the silicon vacancy defect on the (110)-oriented surface of FeB-type HfSi terminated by Si atoms (topmost atoms moved to the most favorable positions found, as-cut periodicity retained) was studied in GGA-PBEsol (remark: not checked against measurements), where its effective formation energy E_f,eff at T = 300 °C, referenced to the stoichiometric bulk equals 0.47 eV. Within HSE06-D3(BJ)//r2SCAN+rVV10, the reaction OH* + AcOH → OAc* + H2O (AcOH = acetic acid) on amorphous MoO₃ with 4.1 OH/nm² (model of the native oxide on Mo) (A = 1.46 nm² per cell) (remark: not checked against measurements; one patch of a glass that a learned potential made) is found to have an adsorbed-product state energy with respect to the isolated reactants of -0.42 eV, an overall reaction energy, separated reactants to separated products of 0.06 eV and a ΔE_des (gaseous product) of 0.48 eV. An N atom (bonded to 2 C) of intact adsorbed 1,2,4-triazole on amorphous Al2O3 with 7.2 OH per nm² (coverage 0.90 per nm²) was studied in r2SCAN ΔSCF on r2SCAN+rVV10 geometries (remark: not checked against measurements; one small patch, and a learned potential made the glass; the surface is metastable, as it has a lower form), where its core-level N 1s binding-energy shift (relative to N bonded to 2 C in gaseous triazole) equals -0.15 eV, its initial-state part of the N 1s shift (relative to N bonded to 2 C in gaseous triazole) equals 0.73 eV and its final-state (screening) part of the N 1s shift (relative to N bonded to 2 C in gaseous triazole) equals -0.88 eV. single Ni atom on freestanding monolayer h-BN with one B vacancy (as-landed position, N_sheet = 71 with PBC) was studied in HSE06+rVV10 on r2SCAN+rVV10 geometries, where its energy of the highest occupied state referenced to the atom-side vacuum level equals -6.07 eV and its LUMO energy relative to the vacuum level on the atom's side equals -4.27 eV. Within r2SCAN meta-GGA, one impact of a neutral 5 eV H atom on bare Ru(0001) (incident along the normal, aimed at a point 0.1 Å from the highest Ru atom, on a line that passes 0.10 Å from Ru at the top and 1.48 Å from Ru 2.0 Å below the top, slab at 0 K, at the moment of the greatest force on the projectile) (remark: not checked against measurements; one trajectory, not a mean; leaves out the loss to the electrons, which may be larger) is found to have a potential energy referenced to the undisturbed surface and a distant projectile of 4.93 eV. the gas-phase dissociative ionization e⁻ + SiH(NHMe) → SiH⁺ + NHMe + 2 e⁻ was studied in r2SCAN-D4//ωB97X-D3(BJ) (remark: not checked against measurements), where its thermodynamic energy threshold E_thr at 0 K equals 12.32 eV. Within GGA-PBEsol, phosphorus-substituted Al₀.₆₇Sc₀.₃₃N in the wurtzite structure at an anion-site concentration of 4.17% (zero stress, single Al₃₂Sc₁₆P₂N₄₆ SQS, monodomain state) (remark: the same calculation in r2SCAN+rVV10 missed its lab check) is found to have a piezo coefficient d33 of 17.8 pm/V, a piezo coefficient d31 of -6.5 pm/V, a piezo coefficient d15 of -2.9 pm/V and an effective d33,f of a film clamped by its substrate, along c of 10.56 pm/V. The APB on (110) in aluminum antimonide [F4̄3m, #216] (ε_⊥ = −3% (tension positive), energies as enthalpies at the resulting constant normal stress) was studied in HSE06 on r2SCAN geometries (remark: not checked against measurements), where its planar fault energy equals 449 mJ/m².